Simulation summary

| Crystal | Space group | Case | Theory | Result |
|---|---|---|---|---|
| BaMo₃Bi₃ intermetallic | P6₃/m | - | r²SCAN | average volume per atom 27.9 Å3/atom |
| potassium cobalt fluoride (KCoF₄) | C2/m | - | r2SCAN+U | enthalpy of formation -2.50 eV/atom |
| La₄C₂IBr₄ | Immm | - | r2SCAN+rVV10 | enthalpy of formation -1.63 eV/atom |
| CuSi₂P₃ | Imm2 | - | HSE | net spin moment 0.00 Bohr magnetons per atom |
| potassium hafnium chloride (K₂HfCl₆) | Fm-3m | - | HSEsol | computed energy gap 5.33 eV |
| LiThIr2 | Fm-3m | no spin | r²SCAN | density 14.07 g/cm3; cohesive energy of the solid 5.91 eV/atom; density of states at the Fermi level 0.418 per eV per atom |
| rubidium thallium sulfide (RbTlS) | P4/nmm | - | HSE | computed minimum vertical gap between the valence and conduction bands 1.53 eV |
| Ag3BiI6 | C2/m | - | HSE | computed minimum vertical gap between the valence and conduction bands 2.20 eV |